Calculated properties

DFT-PBEsol predicts that Co₂AgPd [P2/m] (uniaxially strained by +1% along [001]) has a lattice parameter a of 4.582 Å, a cell length b of 2.644 Å, a unit-cell edge length c of 4.650 Å, a calculated density of 10.42 g cm⁻³, a ⟨dNN⟩ of 2.644 Å and a shortest bond length from Ag to its first coordination sphere of 2.644 Å.
DFT-PBE predicts that HfCoSi [Pnma] has a lattice parameter a of 6.395 Å, a cell length b of 3.831 Å and a unit-cell edge length c of 7.084 Å.
DFT-PBE gives Ba3Ti3O8 [C2/m] (+2% uniaxial strain along [100]) a lattice parameter a of 10.29 Å, a cell length b of 5.659 Å, a unit-cell edge length c of 7.000 Å, a calculated density of 5.572 g cm⁻³, a ⟨dNN⟩ of 2.154 Å and a shortest bond length from O to its first coordination sphere of 1.903 Å.
DFT-PBEsol predicts that FeF₂ (iron(II) fluoride) [P4₂/mnm] (uniaxially strained by -1% along [110]) (remark: not the ground state) has a lattice parameter a of 4.968 Å, a unit-cell edge length c of 2.846 Å, a calculated density of 4.438 g cm⁻³, a ⟨dNN⟩ of 2.009 Å, a shortest bond length from Fe to its first coordination sphere of 2.002 Å and a longest Fe–neighbour distance in the first coordination sphere of 2.075 Å. In experiments on unstrained FeF2 (rutile, P42/mnm), a = 4.69, c = 3.31 Å and the density is 4.28 g/cm³.
DFT-PBEsol gives Cr₃RuAs₄ [P2/m] a lattice parameter a of 5.484 Å, a cell length b of 3.659 Å, a unit-cell edge length c of 6.172 Å, a calculated density of 7.466 g cm⁻³, a ⟨dNN⟩ of 2.488 Å and a ∠(a, c) of the conventional cell of 90.28 degrees.
DFT-PBEsol gives LuScSi₂O₇ [C2] a lattice parameter a of 6.616 Å, a cell length b of 8.630 Å, a unit-cell edge length c of 4.700 Å, a calculated density of 4.911 g cm⁻³, a ⟨dNN⟩ of 1.726 Å and a ∠(a, c) of the conventional cell of 102.0 degrees.
PBE+D3(BJ) gives Sb₂Te₃ (antimony(III) telluride) [Pnma] a lattice parameter a of 12.49 Å, a cell length b of 4.217 Å, a unit-cell edge length c of 12.02 Å, a calculated density of 6.573 g cm⁻³ and a ⟨dNN⟩ of 2.911 Å. As measured, Sb2Te3 (rhombohedral, R-3m) has a density of 6.5 g/cm³.
DFT-PBE gives PbSiGe₂ [P3m1] a lattice parameter a of 4.220 Å, a unit-cell edge length c of 21.22 Å, a calculated density of 5.793 g cm⁻³, a ⟨dNN⟩ of 2.551 Å, a shortest bond length from Ge to its first coordination sphere of 2.415 Å and a longest Ge–neighbour distance in the first coordination sphere of 2.795 Å.
DFT-PBEsol gives LaIr3Ge2 [P6/mmm] (-1.5% uniaxial strain along [1-100]) a lattice parameter a of 5.573 Å, a unit-cell edge length c of 3.819 Å, a calculated density of 13.79 g cm⁻³, a ⟨dNN⟩ of 2.615 Å, a shortest bond length from Ir to its first coordination sphere of 2.491 Å and a longest Ir–neighbour distance in the first coordination sphere of 2.824 Å.
DFT-PBE gives an ultrathin sheet of B₂PN (uniaxial strain of +1.6% parallel to the shortest primitive vector) a lattice parameter a of 2.879 Å, a cell length b of 5.035 Å, a ⟨dNN⟩ of 1.571 Å, a thickness d from the bottommost to the topmost atom of 0.000 Å, a shortest bond length from N to its first coordination sphere of 1.457 Å and a longest N–neighbour distance in the first coordination sphere of 1.576 Å.
DFT-PBEsol gives zinc-blende CdTe [F-43m] a lattice parameter a of 6.489 Å, a calculated density of 5.834 g cm⁻³ and a ⟨dNN⟩ of 2.810 Å. As measured, it has a = 6.48 Å (zincblende, 300 K) and a density of 5.86 g/cm³ (cubic).
DFT-PBE predicts that B₂AsSb [P4̄m2] ((001)-plane biaxial strain: +2%) has a lattice parameter a of 3.632 Å, a unit-cell edge length c of 5.005 Å, a calculated density of 5.490 g cm⁻³, a ⟨dNN⟩ of 2.180 Å, a shortest bond length from Sb to its first coordination sphere of 2.261 Å and a longest Sb–neighbour distance in the first coordination sphere of 2.261 Å.